RPBE//rev-vdW-DF2 run on dissociation of adsorbed CH₃CH(CH₃)CH₂CH(CH₃)CH₃ into adsorbed CH₃CH(CH₃)CH₂C(CH₃)CH₃ and H on Ru(10-11) (remark: not checked against measurements) finished: reaction energy relative to isolated adsorbed species, without coadsorbate interactions = 0.45 eV
optB88-vdW//rev-vdW-DF2 run on CHCHCH(a) → C₂H₂(a) + CH(a) on the molybdenum (110) surface (remark: not checked against measurements) finished: reaction energy relative to isolated adsorbed species, without coadsorbate interactions = -1.18 eV